Simulation summary

| Crystal | Case | Functional | Remark | A(¹¹B) principal value (smallest in magnitude) [MHz] | ¹¹B principal hyperfine component A_2 (intermediate in magnitude) [MHz] | Largest-magnitude principal value of A(¹¹B) [MHz] | Core-polarization contribution to the ¹¹B isotropic hyperfine coupling constant [MHz] |
|---|---|---|---|---|---|---|---|
| hexagonal boron nitride | C-on-B substitution adjacent to a vacant B site (CB–VB), at the measured lattice, charge -1, spin 1/2, about Cs symmetry, nucleus: B with 3 N at 1.40 to 1.49 Å, 3.75 Å from the atom with the most spin | DFT-HSE06 | in a test radical the isotropic part was over 25% off the all-electron value | 3.46 | 5.90 | 19.9 | 0.07 |